Simulation summary

According to HSE06-D3(BJ)//r²SCAN+rVV10 with a ωB97M-V cluster correction, the reaction O-SiH2(NHtBu)* + NH2 → O-SiH(NHtBu)* + NH3 (hydrogen abstraction by a radical; following O-H* + SiH2(NHtBu)2 → O-SiH2(NHtBu)* + tBuNH2; the grafted Si is bonded to one O of the surface) on α-cristobalite SiO2(101) with 4.9 single silanols per nm² (1.63 nm² cell) (remark: not checked against measurements; no other adsorption site was searched) has a reactant adsorption energy (negative if bound) of -0.50 eV.